First-principles data

diamond-cubic germanium in Fd-3m, substitutional O (O(Ge)), at the measured lattice, charge 0, C2v symmetry
functional: GGA-PBEsol
mean bond length d_O–Ge from the defect O to its 2 nearest Ge atoms (64-atom host supercell, 1×1×1 k-mesh): 1.886 Å